DFT results

compound  symmetry  system  theory  remark  result
β-Si3N4  P63/m  interstitial C, charge +3, Cs symmetry, local vibrational mode: the highest of 3  RPBE at r²SCAN's lattice  -  harmonic wavenumber 1210 cm-1
Ge atom inserted into amorphous SiO₂  -  total charge 0, sample mean over the set of cells  r2SCAN  a learned potential made the glass  Bader charge of Ge (at the start of migration) 0.88 e; net spin moment (at the start of migration) 0 μB; distance from Ge to its nearest atom (at the start of migration) 1.81 Å; strain energy of the glass (at the start of migration) 5.23 eV
monoclinic ZrO2  P21/c  vacancy of O next to interstitial H, charge -1, on the O site with 4 Zr at 2.15 to 2.27 Å, atom: Zr with 1 H at 1.99 Å and 6 O at 2.09 to 2.29 Å, 2.0 Å from the defect  r2SCAN  -  Bader charge of Zr (ground state) 2.34 e; change in the Bader charge of Zr (from the perfect crystal) -0.32 e
electron-induced heterolytic cleavage SnH₂Br₂ → SnHBr₂⁺ + H⁻ in the gas phase  -  -  CCSD(T)//ωB97X-D3(BJ)  not checked against measurements  thermochemical threshold energy at 0 K 10.24 eV
c-BAs  -  Hᵢ–Hᵢ center, q = 0, C3v  RPBE at r²SCAN's lattice  the cell may be too small  bond length H-As (at the defect, 64-site cell, one k-point) 1.522 Å; bond length H-B (the shortest at the defect, 64-site cell, one k-point) 1.194 Å
α-quartz SiO₂  P3₂21, trigonal  Irᵢ center, charge +1, spin 1, about C2 symmetry, nucleus: Si with 4 O at 1.59 to 1.67 Å, 2.87 Å from the atom with the most spin, mean of 2 alike  HSE06  the isotropic part lacks core polarization  isotropic ²⁹Si hyperfine coupling a 1.49 MHz; axial ²⁹Si hyperfine coupling b (A∥ = a + 2b) -0.47 MHz
a-SiOCN containing 11 at.% H (Si₄₀O₄₀N₁₈C₁₀H₁₄ cell)  -  reaction Si-C + HF → Si-F + H-C of one molecule with one Si-C bond, at one 1.84 Å bond picked for a low transition state, with the attacked Si bonded to 2 O, 1 N and 1 C, and the leaving C to 4 Si at angles of 96°, 103° and 119° to the bond  transition-state theory on r²SCAN+rVV10  not checked against measurements; the glass is a bond-switching model; other bonds change too; may be several orders of magnitude too high; the highest of 2 saddles; the H passes by way of another atom; a higher saddle may lie on the way; no tunnelling or back reaction  log10 of the rate constant in s⁻¹ (once the molecule is beside the bond, 25 °C) -11.0; log10 of the rate per bond in s⁻¹ (in equilibrium with the gas at 1 bar, 25 °C) -11.1
amorphous gallium-zinc oxide (1:1 Ga:Zn)  -  Zn atom (bonded to 4 O; 3.86 Å from the defect) at an O vacancy (charge +2; the missing O was bonded to 2 Ga and 1 Zn; nearest metals Zn at 2.7 Å, Ga at 2.7 Å, Ga at 3.1 Å, Zn at 3.7 Å and Ga at 3.8 Å)  r2SCAN  such values missed their lab check; a learned potential made the glass  quadrupole coupling C_Q of ⁶⁷Zn 19.1 MHz; field-gradient asymmetry η 0.63
(B, Lu) co-doped layered hexagonal AlN with 8.33% B and 8.33% Lu on the cation sites, layers held flat  -  σ = 0, single SQS configuration, Al₄₀B₄Lu₄N₄₈  PBEsol  not checked against measurements  lattice constant a 3.302 Å; lattice constant c 4.262 Å
individual Rh ad-atom on Rh(111) whose topmost layer has one in four atoms replaced by Zn  -  -  PBEsol  the added element's arrangement is assumed  distance to the nearest Rh atom (at its lowest site) 2.45 Å; height above the clean surface's outermost atom (at its lowest site) 1.80 Å; Bader charge (at its lowest site) -0.03 e; magnitude of its Hirshfeld spin moment (at its lowest site) 0.00 μB
the reaction Ru(Me-amd)2* → Ru(Me-amd)* + Me-amd* on Ru(10-15)  -  Me-amd: N,N'-dimethylacetamidinate  harmonic transition-state theory on r²SCAN+rVV10//rev-vdW-DF2  the same calculation in rev-vdW-DF2 missed its lab check on barriers; the barrier may be too low, as DFT didn't follow the whole path; the barrier may be far too high, as the path may not begin at the reactant's lowest pose  log10 of the forward rate constant in s⁻¹ (200 °C) 10.0; log10 of the forward rate constant in s⁻¹ (300 °C) 10.5; log10 of the forward rate constant in s⁻¹ (400 °C) 10.9
dissociation of adsorbed HCl into adsorbed Cl and H on Al/Ir-terminated IrAl(110)  -  -  rev-vdW-DF2  the saddle is mainly another motion than the bond's breaking  Cl-H distance in the transition state (breaking bond) 1.35 Å; magnitude of the transition state's imaginary frequency (rigid slab) 37 cm-1; net Bader charge on the adsorbate in the transition state -0.07 e; zero-point correction to the forward barrier -0.01 eV
S + Re system (two neutral atoms in free space)  -  lowest-energy electronic solution found  scalar-relativistic r²SCAN  -  highest occupied orbital energy (0.25 Å apart) -3.80 eV; highest occupied orbital energy (0.3 Å apart) -4.52 eV; highest occupied orbital energy (0.35 Å apart) -4.57 eV; highest occupied orbital energy (0.4 Å apart) -4.05 eV; highest occupied orbital energy (0.45 Å apart) -3.99 eV; highest occupied orbital energy (0.5 Å apart) -4.19 eV
fragmentation CH₂CC(a) → CH₂(a) + C2(a) on (101̄1)-oriented ε-TaN with nitrogen termination  -  -  optB88-vdW//rev-vdW-DF2  the same calculation in rev-vdW-DF2 missed its lab check  activation barrier from the adsorbed reactant 1.40 eV
PbTe  Fm3̄m, cubic  cleavage fracture on (110) planes, cleaved with a step, in-plane cell dimensions 6.54 × 9.24 Å  r2SCAN  not checked against measurements  relaxed work of separation (both faces together, for the lowest structure found in r2SCAN) 0.592 J/m²
one Rh adatom on freestanding intact graphene with the in-plane lattice expanded by 6% biaxially  -  -  rev-vdW-DF2 on r²SCAN+rVV10 geometries  the same calculation in r2SCAN+rVV10 missed its lab check  binding energy (at its deepest site, against the free atom, positive if bound) 2.38 eV; energy relative to the free atom (at the transition state for passing through) 1.57 eV
underdense amorphous InGaZnO₄ of density 4.75 g/cm³  -  Ga atom (bonded to 4 O at 1.78 to 1.96 Å), undefected host, quenched structure no. 6  r²SCAN with semicore states  such values missed their lab check; a learned potential made the glass  quadrupole coupling C_Q of ⁷¹Ga -30.8 MHz
Cl-for-Ni substitution at the Σ7 [1̄11] (321) symmetrical tilt GB of NiAl (CsCl prototype)  -  solute coverage of 3.26 nm⁻²  r2SCAN  the solute changed the boundary's structure  shortest Cl-Al distance 2.32 Å; shortest Cl-Ni distance 2.43 Å; Bader charge of the Cl solute -1.05 e; expansion normal to the boundary, relative to the clean one 0.57 Å
interstitial H in a stack of amorphous HfO2 and amorphous SiO2 between TiN(001) electrodes with 1.7 more O per nm²  -  2.3 Å from the electrode's outer plane at interface 2 (with the amorphous SiO2), 8.6×10¹³ per cm²  LAK  one site in one model; not checked against measurements  formation energy at the electrode's Fermi level (against H2 molecules) 0.20 eV
the gas-phase ion-pair formation e⁻ + Rh(SiH3)(CO)4 → Rh(CO)4⁺ + SiH3⁻ + e⁻  -  -  B2GP-PLYP-D3(BJ)//ωB97X-D3(BJ)  not checked against measurements  thermochemical threshold energy at 0 K 8.46 eV
CuAu-ordered GaAlAs2  P-4m2  Bi on Ga's site, an ordered alloy  G₀W₀@r²SCAN + r²SCAN relaxation energies  spin-orbit coupling matters here, and is left out; not converged with the cell's size; not checked against measurements  transition level above valence band (+1/0) 0.93 eV
solid C3H9Cl3N2Si (SMILES CN(C)N(C)[Si](Cl)(Cl)Cl)  -  molecular crystal, space group P21/c, Z = 4 in the primitive cell  r²SCAN-D4//rev-vdW-DF2  the same calculation in rev-vdW-DF2 missed its lab check on differences between like compounds; melting and decomposition are ignored  log10 of the vapor pressure in Pa (-25 °C) 0.9; log10 of the vapor pressure in Pa (25 °C) 3.3; log10 of the vapor pressure in Pa (75 °C) 5.0; sublimation temperature at a vapor pressure of 1 Torr 272 K
gas-phase reaction MoO2Br2 + Si(OCH3)(OSiH3)3 → MoO(OSi(OSiH3)3)(CH3O)Br2  -  second reactant: a molecular model of a methoxy group; surface modeled: silica  PW6B95-D3(BJ)//ωB97X-D3(BJ)  not checked against measurements  reaction enthalpy at 298 K -68.1 kJ/mol
the Si-rich antiphase boundary on (1 1 1) with displacement vector 1/2[1 0 0] in fluorite CoSi2  -  -  r2SCAN  not checked against measurements  antiphase boundary energy (at the chemical potential of elemental Si) 0.551 J/m²
gas-phase reaction SnH2(NH2Me) → SnH2 + MeNH2  -  -  a collision-limit estimate on ωB97M(2)//PBE0-D3(BJ)  not checked against measurements  log10 of an upper bound on the high-pressure rate constant in s⁻¹ (200 °C) 6.3; log10 of an upper bound on the high-pressure rate constant in s⁻¹ (300 °C) 8.1; log10 of an upper bound on the high-pressure rate constant in s⁻¹ (400 °C) 9.4
amorphous InGaZnO_x (In/Ga/Zn molar ratio 3/1/2)  -  In atom (bonded to 5 O at 2.09 to 2.19 Å), undefected host, quenched structure no. 7  HSE06 on r²SCAN geometries  such values missed their lab check, which had only other elements; a learned potential made the glass  quadrupole coupling C_Q of ¹¹⁵In -182 MHz
gas-phase reaction Al(CH3CH(CH2)CH3)Br2 → Al(CH3CHCH2)Br2 + CH3  -  -  a collision-limit estimate on PBE0-D3(BJ) with Lindemann falloff  not checked against measurements  log10 of an upper bound on the rate constant in s⁻¹ (300 °C, in 100 Pa of N2) -9.7
first transition state in the aqueous oxidation of the Si-H bond of Si(OSiH3)3-H (a cluster model of silicon's native oxide) by H2O2  -  3 further explicit waters, etchant at 1 mol/L, multistep oxidation; at this point: Si-O forms and 2 H transfers  ωB97M-V/SMD//B3LYP-D4  -  Si-H Wiberg bond order (bond to the leaving group) 0.80; intrinsic atomic orbital charge on the central Si 1.60 e; intrinsic atomic orbital charge on the leaving H -0.23 e; Si-O Wiberg bond order (forming bond) 0.47
the reaction HMe-amd* → Me-amd* + H* on Al-terminated RuAl(100)  -  HMe-amd: N,N'-dimethylacetamidine, Me-amd: N,N'-dimethylacetamidinate  RPBE//rev-vdW-DF2  not checked against measurements  reaction energy (each species adsorbed separately) -0.99 eV
reaction Co(Me-amd)2* → Co(CH3NC(CH3)NCH2)(Me-amd)* + H* on Co/Si-terminated CoSi(100) precovered with 6.4 Cl per nm²  -  1.56 nm² cell, Me-amd: N,N'-dimethylacetamidinate  rev-vdW-DF2  this method missed its lab check on clean surfaces' barriers  activation barrier from the adsorbed reactant 1.20 eV; energy of the transition state relative to the gas-phase reactant -1.36 eV
monoclinic HfO₂  -  Y_Hf–V_O center, charge 0, spin 1/2, on the O site with 3 Hf at a mean 2.08 Å, about C1 symmetry, nucleus: Hf with 6 O at 2.04 to 2.23 Å, 3.45 Å from the atom with the most spin  r²SCAN on HSE06 geometries  hardly checked against measurements for such a metal; the orbital term is left out, and may be large; the isotropic part lacks core polarization  isotropic ¹⁷⁷Hf hyperfine coupling a 81.8 MHz; axial ¹⁷⁷Hf hyperfine coupling b (A∥ = a + 2b) 9.74 MHz
monolayer In₂S₃ in the α-In₂Se₃ structure  -  at +2% biaxial strain, in a form with sixfold metals and the middle anion moved along a lattice vector, on the polar form's lattice  r²SCAN+rVV10  not checked against measurements  energy relative to the polar form 31.67 meV per 5-atom cell